DFT results

MnGaB (space group No. 65) by r²SCAN -> Mn 3d electron count per atom (filled states) 5.8, occupied Mn 3d band center relative to the Fermi level -2.66 eV, Ga 4s electron count per atom (filled states) 1.1, occupied Ga 4s band center relative to the Fermi level -6.58 eV, Ga 4p electron count per atom (filled states) 2.1, occupied Ga 4p band center relative to the Fermi level -3.63 eV
Ba₂InGaN (space group No. 11) by r2SCAN+rVV10 -> Ba 5p electron count per atom (filled states) 5.9, occupied Ba 5p band center relative to the Fermi level -13.45 eV, In 5s electron count per atom (filled states) 1.4, occupied In 5s band center relative to the Fermi level -4.89 eV, In 5p electron count per atom (filled states) 2.5, occupied In 5p band center relative to the Fermi level -1.13 eV
Y₆MnSn₂ (space group No. 189) by r²SCAN -> Y 4d electron count per atom (filled states) 2.0, occupied Y 4d band center relative to the Fermi level -1.26 eV, Mn 3d electron count per atom (filled states) 5.5, occupied Mn 3d band center relative to the Fermi level -3.11 eV, Sn 5s electron count per atom (filled states) 1.4, occupied Sn 5s band center relative to the Fermi level -7.27 eV
Ni₂HfTe₃ (space group No. 11) by r2SCAN+rVV10 -> Te 5p electron count per atom (filled states) 4.3, occupied Te 5p band center relative to the Fermi level -3.24 eV
LaRhPdIn (space group No. 164) by r²SCAN -> Pd 4d electron count per atom (filled states) 9.3, occupied Pd 4d band center relative to the Fermi level -3.02 eV, In 5s electron count per atom (filled states) 1.2, occupied In 5s band center relative to the Fermi level -6.01 eV, In 5p electron count per atom (filled states) 2.0, occupied In 5p band center relative to the Fermi level -2.71 eV
SrLa₄Sb₅ (space group No. 71) by r2SCAN+rVV10 -> La 5d electron count per atom (filled states) 2.0, La 4f electron count per atom (filled states) 0.1, occupied La 4f band center relative to the Fermi level -0.70 eV, Sb 5s electron count per atom (filled states) 1.6, occupied Sb 5s band center relative to the Fermi level -7.98 eV, Sb 5p electron count per atom (filled states) 4.0
C₈H₄ClNO₂ (space group No. 33) by r2SCAN+rVV10 -> N 2p electron count per atom (filled states) 3.6, occupied N 2p band center relative to the valence band maximum -5.78 eV, Cl 3p electron count per atom (filled states) 5.1, occupied Cl 3p band center relative to the valence band maximum -3.22 eV
Ca2Fe2Si2C (space group C2/m) by r²SCAN -> Fe 3d electron count per atom (filled states) 7.0, occupied Fe 3d band center relative to the Fermi level -2.17 eV, Si 3p electron count per atom (filled states) 3.3, occupied Si 3p band center relative to the Fermi level -2.77 eV, C 2p electron count per atom (filled states) 3.4, occupied C 2p band center relative to the Fermi level -3.39 eV
ordered PdTe₁.₆Se₀.₄ (space group No. 8) by r2SCAN+rVV10 -> Se 4p electron count per atom (filled states) 4.4, occupied Se 4p band center relative to the Fermi level -3.40 eV
Y4MgSe7 (space group Cm) by r2SCAN+rVV10 -> Y 4d electron count per atom (filled states) 1.8, Se 4p electron count per atom (filled states) 4.8, occupied Se 4p band center relative to the valence band maximum -2.38 eV
FeCu₅Al₂ (space group No. 123) by r²SCAN -> Fe 3d electron count per atom (filled states) 6.8, occupied Fe 3d band center relative to the Fermi level -2.58 eV, Cu 3d electron count per atom (filled states) 9.7, occupied Cu 3d band center relative to the Fermi level -3.51 eV, Al 3p electron count per atom (filled states) 2.8, occupied Al 3p band center relative to the Fermi level -3.92 eV
Ti₂RhPdCu₂Al₂ (space group No. 115) by r²SCAN -> Cu 3d electron count per atom (filled states) 9.7, occupied Cu 3d band center relative to the Fermi level -3.49 eV, Al 3p electron count per atom (filled states) 2.7, occupied Al 3p band center relative to the Fermi level -3.34 eV
La₂Ni₄Ga₃ (space group No. 64) by r²SCAN -> Ga 4s electron count per atom (filled states) 1.2, occupied Ga 4s band center relative to the Fermi level -6.75 eV, Ga 4p electron count per atom (filled states) 2.3, occupied Ga 4p band center relative to the Fermi level -2.92 eV
Cd₃BeS₄ (space group No. 121) by r²SCAN -> Cd 4d electron count per atom (filled states) 10, occupied Cd 4d band center relative to the valence band maximum -7.57 eV, S 3p electron count per atom (filled states) 5.0, occupied S 3p band center relative to the valence band maximum -2.11 eV
ZrPd₆Sb (space group No. 123) by r²SCAN -> Sb 5p electron count per atom (filled states) 3.2, occupied Sb 5p band center relative to the Fermi level -4.69 eV
BaNiIrO₆ (space group No. 149) by r2SCAN+U -> Ba 5p electron count per atom (filled states) 5.9, occupied Ba 5p band center relative to the valence band maximum -10.97 eV, Ni 3d electron count per atom (filled states) 7.9, occupied Ni 3d band center relative to the valence band maximum -4.23 eV, Ir 5d electron count per atom (filled states) 6.0, occupied Ir 5d band center relative to the valence band maximum -4.94 eV
Fr2EuAgF6 (space group Fm-3m) by r²SCAN -> F 2p electron count per atom (filled states) 5.7, occupied F 2p band center relative to the valence band maximum -3.48 eV
ZnSn3(P2O7)2 (space group P21/c) by r²SCAN -> P 3p electron count per atom (filled states) 1.1, occupied P 3p band center relative to the valence band maximum -6.87 eV, O 2p electron count per atom (filled states) 5.0, occupied O 2p band center relative to the valence band maximum -4.51 eV
Ba₄Co₆F₁₉ (space group No. 5) by r2SCAN+U -> Ba 5p electron count per atom (filled states) 6.0, occupied Ba 5p band center relative to the valence band maximum -13.15 eV, Co 3d electron count per atom (filled states) 7.3, occupied Co 3d band center relative to the valence band maximum -4.05 eV, F 2p electron count per atom (filled states) 5.7, occupied F 2p band center relative to the valence band maximum -6.27 eV
ordered KNa₀.₅Li₀.₅Te (space group No. 72) by r2SCAN+rVV10 -> K 3p electron count per atom (filled states) 6.0, occupied K 3p band center relative to the valence band maximum -13.69 eV, Te 5s electron count per atom (filled states) 1.8, occupied Te 5s band center relative to the valence band maximum -9.30 eV, Te 5p electron count per atom (filled states) 5.3, occupied Te 5p band center relative to the valence band maximum -0.86 eV
RbCuGaF₆ (space group No. 5) by r2SCAN+U -> Rb 4p electron count per atom (filled states) 6.0, occupied Rb 4p band center relative to the valence band maximum -7.55 eV, Cu 3d electron count per atom (filled states) 9.1, occupied Cu 3d band center relative to the valence band maximum -2.80 eV, Ga 4s electron count per atom (filled states) 0.4, occupied Ga 4s band center relative to the valence band maximum -6.00 eV
LaZn₂InAl (space group No. 119) by r²SCAN -> La 5d electron count per atom (filled states) 2.5, occupied La 5d band center relative to the Fermi level -1.98 eV, La 4f electron count per atom (filled states) 0.1, occupied La 4f band center relative to the Fermi level -1.52 eV, Zn 3d electron count per atom (filled states) 9.9, occupied Zn 3d band center relative to the Fermi level -7.52 eV
Ba₂IBrF₂ (space group No. 99) by r2SCAN+rVV10 -> F 2p electron count per atom (filled states) 5.8, occupied F 2p band center relative to the valence band maximum -3.31 eV
FeNiPd14 (space group Amm2) by r²SCAN -> Fe 3d electron count per atom (filled states) 6.3, occupied Fe 3d band center relative to the Fermi level -4.05 eV, Ni 3d electron count per atom (filled states) 8.6, occupied Ni 3d band center relative to the Fermi level -2.31 eV, Pd 4d electron count per atom (filled states) 9.3, occupied Pd 4d band center relative to the Fermi level -2.66 eV